First-principles data

[DFT-r2SCAN] NaCuSe [P4/nmm], uniaxial [110] strain of +2.4%: energy relative to the unstrained cell = 1.307 meV/atom, uniaxial stress, positive in tension = 0.929 GPa